Calculated properties

[r2SCAN] ScZrTa3Os5 [No. 160]: density = 16.67 g/cm³, energy above competing phases = 51 meV/atom, cohesive energy = 7.89 eV/atom, states at Fermi level = 0.54 per eV per atom
[r2SCAN+rVV10] MgPNS2 [No. 110]: density = 2.52 g/cm³, energy above competing phases = 41 meV/atom, cohesive energy = 4.20 eV/atom